| Formula | Symmetry | Method | Longitudinal sound speed of a polycrystal [km/s] | Shear sound speed of a polycrystal [km/s] | Debye temperature from the elastic constants [K] |
|---|---|---|---|---|---|
| MgAl(HPO4)(PO4)·2H2O | P21 | r²SCAN+rVV10, from the elastic constants | 6.15 | 3.71 | 571 |